DFT results

1. amorphous MoO3 with 4.1 OH/nm² (model of the native oxide on Mo), reaction HfCl4 → HfCl3* + Cl*, surface cell area 1.46 nm², p = 10 Pa: transition-state theory on rev-vdW-DF2//r²SCAN+rVV10 (remark: this method missed its lab check on sticking probabilities; an upper limit; from a constrained structure, not a true saddle; one patch of a glass that a learned potential made; with estimated vibrations) log k (base 10, k in s⁻¹) for the surface reaction from the adsorbed state at 250 °C 10.3
2. β-Si3N4(0001) with 6.0 NH2 and 6.0 NH per nm², reaction N-SiH2I* + NH2 → N-SiHI* + NH3 (hydrogen abstraction by a radical; following N-H* + SiH2I2 → N-SiH2I* + HI; the grafted Si is bonded to one NH of the surface), 1.50 nm² cell: rev-vdW-DF2//r²SCAN+rVV10 (remark: not checked against measurements) overall reaction energy ΔE (isolated reactants → isolated products) -1.09 eV, ΔE (separated reactants → adsorbed products, before desorption) -1.38 eV, E_des of the gas-phase product 0.29 eV
3. titanium nitride (TiN) in Fm-3m, cubic, relaxed [100] tensile loading at a fixed hydrostatic pressure of 4 GPa, with the pressurized crystal as the stress and strain reference: r²SCAN smallest Christoffel matrix eigenvalue ρv² over all directions at 7.5% tensile strain 128.8 GPa
4. an extra Co atom in amorphous GeSe2, charge 0, mean over cells: r²SCAN+rVV10 on r²SCAN geometries (remark: not checked against measurements; a learned potential made the glass; charge or spin leaves the guest in some cells; the guest binds to a flaw of the glass in some cells; an electronic state is unsure) diffusion barrier for 10 Å of travel starting at the global-minimum site 1.68 eV
5. an O vacancy near the interface of amorphous HfO2 on amorphous InGaZn4O7, 0.2 Å into the amorphous HfO2 from interface 1, total charge 0, reaction: the O vacancy + H2 → 2 H on its cations: r²SCAN (remark: one path at one site in one model; more than one step, with one saddle converged; only H's modes are counted; not checked against measurements) ΔZPE of the forward barrier for H -0.001 eV, ΔE_ZPE‡ (forward, D) -0.001 eV, change in reverse barrier height due to zero-point energy, H case 0.047 eV, ZPE(transition state) − ZPE(final state) for deuterium 0.033 eV, zero-point vibrational energy (ZPVE) correction to the energy of reaction, with H -0.048 eV, ZPE correction to ΔE_rxn with D in place of H -0.034 eV
6. pristine Ru(0001), C atom (bonded to 3 H and Si; one of 3 alike) of intact adsorbed SiMe3F, adsorbed at a surface density of 0.99 × 10¹⁴ per cm²: r²SCAN+rVV10 (remark: at best metastable, as a reacted form is lower) smallest bond length d(C–H) 1.09 Å, distance from C to its farthest bonded H neighbor 1.10 Å, bond distance R(C–Si) 1.85 Å, height h above the top non-H atom of the adsorbate-free slab 3.6 Å
7. near-interface O vacancy in a-SiO2/β-Ga2O3(-201), 1.0 Å into the β-Ga2O3 from interface 1, total charge 0, reaction: the O vacancy + H2 → 2 H on its cations: r²SCAN + harmonic transition-state theory (remark: one path at one site in one model; only H's modes are counted; no tunnelling; not checked against measurements) hydrogen/deuterium rate ratio of the forward reaction at 125 °C 2.4, hydrogen/deuterium rate ratio of the forward reaction at 400 °C 2.2, deuterium kinetic isotope effect (kH/kD) for the backward reaction at 125 °C 1.9, deuterium kinetic isotope effect (kH/kD) for the backward reaction at 400 °C 1.6
8. alpha-quartz silica in P3221, trigonal, carbon–copper complex (C_Si–Cu_i), charge 0, spin 1/2, about C2 symmetry, nucleus: Cu with 2 O at 1.78 Å and 1 C at 1.91 Å, part of the defect and with the most spin: r²SCAN on HSE06 geometries (remark: transition-metal guests' couplings missed their lab check; the orbital term is left out, and may be large) axial hyperfine parameter b of copper-63 (A∥ = a_iso + 2b) -212 MHz